DFT results

Crystal; Space group; Case; Method; Calculated band gap [eV]
GeTeO4; P21/m; -; DFT-HSE06; 5.0
MgBe2N2; P-3m1; start: r²SCAN; GW (G₀W₀@r2SCAN); 6.2
La3Cu3As4; I-43d; -; DFT-HSE06; 0.9
AcSe2; P21/c; start: r²SCAN; GW (G₀W₀@r2SCAN); 1.4